Calculated properties

Crystal; System; Functional; Remark; Result
OH-terminated amorphous SiO2 (4.1 OH nm⁻²); "reaction O-H* + Si2Cl6 → O-Si(SiCl3)Cl2* + HCl at a full inhibitor layer of (dimethylamino)trimethylsilane (bound by SiMe3(NMe2) + H* → SiC3H9* + C2H7N; 2.8 per nm²), 1.45 nm² slab cell, gas phase at 10 Pa"; transition-state theory on ωB97M-V//r²SCAN+rVV10; "not checked against measurements; one patch of a glass that a learned potential made; the slab has a lower form; with estimated vibrations"; decadic logarithm of the rate coefficient in s⁻¹ for reaction out of the adsorbed state at 400 °C -5.9
OH-terminated amorphous Al2O3 (7.2 OH nm⁻²); "reaction O-H* + Hf(NMe2)4 → O-Hf(NMe2)3* + HNMe2 (Hf(NMe2)4 = tetrakis(dimethylamido)hafnium) at a full inhibitor layer of acetic acid (bound by AcOH + OH* → C2H3O2* + H2O; 5.4 per nm²), less one molecule per cell,, 1.11 nm² slab cell, gas phase at 10 Pa"; transition-state theory on ωB97M-V//r²SCAN+rVV10; "not checked against measurements; from a constrained structure, not a true saddle; one patch of a glass that a learned potential made; the reference layer relaxed to a lower form; the slab has a lower form; with estimated vibrations"; decadic logarithm of the rate coefficient in s⁻¹ for reaction out of the adsorbed state at 250 °C -6.1
amorphous Si3N4 with surface densities of 4.3 NH2 and 4.3 NH per nm²; "reaction [C6H5S]* + Mo(CO)6 → [C6H5S]Mo(CO)5* + CO at a full inhibitor layer of benzenethiol (bound by PhSH + NH2* → C6H5S* + NH3; 3.4 per nm²), less one molecule per cell,, 1.16 nm² slab cell, gas phase at 10 Pa"; transition-state theory on ωB97M-V//r²SCAN+rVV10; "not checked against measurements; from a constrained structure, not a true saddle; its edge-sharing tetrahedra may be unusually reactive; one patch of a glass that a learned potential made; the slab has a lower form; with estimated vibrations"; decadic logarithm of the rate coefficient in s⁻¹ for reaction out of the adsorbed state at 250 °C -9.8
bare Ru(0001) surface; "reaction Ru(EtCp)(NC4H4) → Ru(EtCp)* + NC4H4* (Ru(EtCp)(NC4H4) = (ethylcyclopentadienyl)(pyrrolyl)ruthenium) at a full inhibitor layer of acetic acid (bound by AcOH → C2H3O2* + ½ H2; 7.6 per nm²), less one molecule per cell,, 1.57 nm² slab cell, gas phase at 10 Pa"; transition-state theory on rev-vdW-DF2//r²SCAN+rVV10; "not checked against measurements; a surface atom is drawn up, over an unknown barrier; an inhibitor lifts off the surface, over an unknown barrier; from a constrained structure, not a true saddle; includes a rearrangement of the surface; the inhibitors move aside, over an unknown barrier; with estimated vibrations"; decadic logarithm of the rate coefficient in s⁻¹ for reaction out of the adsorbed state at 250 °C -56.1
TiN(100) (clean surface); "reaction Mo(NMe2)4 → C8H23MoN4* + H* (by C-H scission, on the surface's metal atoms; Mo(NMe2)4 = tetrakis(dimethylamido)molybdenum) at a full inhibitor layer of aniline (bound by aniline → C6H6N* + ½ H2; 4.5 per nm²), 1.78 nm² slab cell, gas phase at 10 Pa"; transition-state theory on optB88-vdW//r²SCAN+rVV10; "not checked against measurements; from a constrained structure, not a true saddle; its electronic state is in doubt; the inhibitors move aside, over an unknown barrier; with estimated vibrations"; decadic logarithm of the rate coefficient in s⁻¹ for reaction out of the adsorbed state at 250 °C -32.9
bare W(110) surface; "reaction C7H5O* + H2 → benzaldehyde + H* at a full inhibitor layer of benzaldehyde (bound by benzaldehyde → C7H5O* + ½ H2; 2.0 per nm²), 1.48 nm² slab cell, gas phase at 10 Pa"; transition-state theory on optB88-vdW//r²SCAN+rVV10; "r2SCAN+rVV10 missed its lab check on layers' densities and losses; a lower path may exist; with estimated vibrations"; decadic logarithm of the rate coefficient in s⁻¹ for reaction out of the adsorbed state at 250 °C 4.5
OH-terminated amorphous HfO2 (6.7 OH nm⁻²); "reaction O-H* + Hf(MeCp)2Me(OMe) → O-Hf(MeCp)2(OMe)* + CH4 (Hf(MeCp)2Me(OMe) = methoxo(methyl)bis(methylcyclopentadienyl)hafnium) at a full inhibitor layer of aniline (bound by aniline + OH* → C6H6N* + H2O; 4.2 per nm²), less one molecule per cell,, 1.19 nm² slab cell, gas phase at 10 Pa"; transition-state theory on optB88-vdW//r²SCAN+rVV10; "not checked against measurements; a surface atom is drawn up, over an unknown barrier; an unconfirmed saddle; one patch of a glass that a learned potential made; with estimated vibrations"; decadic logarithm of the rate coefficient in s⁻¹ for reaction out of the adsorbed state at 250 °C -11.3
hydroxylated m-ZrO2(-111) slab carrying 4.5 bridging OH per nm²; reaction Mo(CO)6 → MoC6O6* (in which its C bonds to the surface's O), 1.33 nm² slab cell, gas phase at 10 Pa; transition-state theory on ωB97M-V//r²SCAN+rVV10; "r2SCAN+rVV10 missed its lab check on sticking probabilities; with estimated vibrations"; decadic logarithm of the rate coefficient in s⁻¹ for reaction out of the adsorbed state at 250 °C 2.8